HISS run on m-zirconia, Pb at the Zr position (PbZr), net spin 1 μB at charge +1 and 0 μB at charge 0 (remark: such values missed their lab check) finished: effective harmonic phonon energy of the q = +1 potential energy curve in the +1/0 configuration coordinate diagram = 33 meV, Franck–Condon relaxation energy in charge state 0 after a vertical transition from charge state +1 = 1.41 eV, Huang–Rhys factor in charge state 0, starting from the geometry of charge state +1 = 35, effective harmonic phonon energy of the q = 0 potential energy curve in the +1/0 configuration coordinate diagram = 36 meV, spectral width of the emission at T = 0 K (e⁻ capture, initial q = +1) = 0.58 eV